compound; symmetry; case; functional; remark; surface energy [J/m2]
Na3In2AlTe6; I-42d; (316) surface; r2SCAN+rVV10; -; 0.42
BaIr2P2; I4/mmm; (105) surface; r2SCAN+rVV10; -; 1.07
TaW₂Mo₂ intermetallic; No. 166; (011̄2) facet; r²SCAN; -; 3.53
Y₂ON (0001) surface; No. 166; -; r²SCAN; -; 1.38
Li₂BeZnGa₂As₄ (100) surface; No. 115; -; r2SCAN+rVV10; -; 0.77
Ge₃Te₂O₁₂ (112̄0) surface; No. 174; -; r²SCAN; may be polar; 0.84
AgNO3; Pbca; (100) surface, another cut; r2SCAN+rVV10; -; 0.36
BaCuAl intermetallic; No. 198; (110) facet; r²SCAN; -; 0.74
LaPrNi8Ru2; Pmmm; (100) surface; r²SCAN; -; 1.93
barium gold arsenide (Ba₂AuAs); No. 225; (110) facet; r²SCAN; -; 0.55
K6O(SO4)2; Fm-3m; (110) surface; r²SCAN; -; 0.32
Nd3CuO6; C2/m; (111) surface; r²SCAN; -; 0.74
Li₂Hg₃Cd₆SnTe₄Se₈ (111) surface; No. 81; -; r2SCAN+rVV10; may be polar; 0.48
Sr₂PI (101̄7) surface; No. 166; -; r²SCAN; -; 0.42
Cs3SbO; P-4m2; (112) surface; r2SCAN+rVV10; -; 0.27
ThH₂S (111) surface; No. 59; -; r²SCAN; -; 0.98
potassium tungsten oxide (K₂W₂O₇); No. 64; (001) facet; r²SCAN; may be polar; 1.04
lithium thallium silver fluoride (Li₇TlAg₃₂F₄₀); No. 1; (111̄) facet; r²SCAN; -; 0.47
Ti₄C₃Bi (0001) surface; No. 194; -; r²SCAN; -; 0.36
rhodium zinc tin germanide (Rh₄Zn₂SnGe); No. 123; (112) facet; r2SCAN+rVV10; -; 1.58
Sr₂MgTeO₆ (112) surface; No. 87; -; r²SCAN; -; 1.43
Pd₃Ag₃Zn₂Al₄ intermetallic; No. 164; (011̄4) facet; r²SCAN; -; 1.10
magnesium chloride (MgCl₂); No. 136; (310) facet; r²SCAN; perhaps lowered by a distortion; 0.30
tantalum molybdenum telluride (TaMo₂Te₄); No. 2; (110) facet; r²SCAN; -; 0.35
Cu5ZnSe4; P-4; (110) surface; r²SCAN; -; 0.43
CaNi₂Ga₂ intermetallic; No. 139; (001) facet; r²SCAN; -; 1.16
monoclinic CaGa₂O₄ (102̄) surface; -; -; r²SCAN; -; 1.24
ZrVIr intermetallic; No. 38; (013) facet; r²SCAN; -; 2.70
PbZr2N2; P4/nmm; (001) surface; r²SCAN; -; 0.29
Ge₂SiN₄ (001) surface; No. 11; -; r²SCAN; -; 1.86
Al₅As₃S₃ (100) surface; No. 33; -; r2SCAN+rVV10; -; 0.81
zirconium vanadium bromide (Zr₆VBr₁₁); No. 2; (121̄) facet; r2SCAN+rVV10; -; 0.23